| Crystal | Space group | Case | Functional | Result |
|---|---|---|---|---|
| (110) La2CoPtGe4 surface | Amm2 | 4.6 Å thick | vdW-DF | density of states within about 0.2 eV of the Fermi level 0.766 states/eV per atom |
| (11-20) Cd3Zn2S2Te3 surface | R3m | 8.5 Å thick | DFT (r2SCAN) | surface energy 0.18 J/m² |
| Li2AuSn2 | Fddd | Ag_Au, 1-in-6 replacement | hybrid DFT (HSE06) | density of states within about 0.4 eV of the Fermi level 0.212 states/eV per atom |
| Ir3Co | R-3m | - | hybrid DFT (HSE06) | density of states within about 0.2 eV of the Fermi level 0.578 states/eV per atom; spin polarisation near the Fermi level -1.68 %; largest spin moment on one atom 2.155 μB |
| WMoSe2Te2 | C2/m | sheet, 2L | TASK | electron affinity 2.97 eV |
| (110) Rh4Cu surface | I4/m | 8.4 Å thick | MACE-MPA-0 (machine-learned potential) | surface energy 2.56 J/m² |
| CaScHf2N4 | Imma | V_N^0 (next to 2 Ca, 3 Hf and 1 Sc), 32-site supercell | DFT (PBEsol) | density of states within about 0.4 eV of the Fermi level 0.188 states/eV per atom |
| D03 Fe3Al | - | Pb_Al, Pb doping level: 25% | DFT (PBEsol) | density of states within about 0.4 eV of the Fermi level 0.927 states/eV per atom; spin polarisation near the Fermi level -29.79 %; net spin moment of the cell 23.76 μB; largest spin moment on one atom 2.532 μB |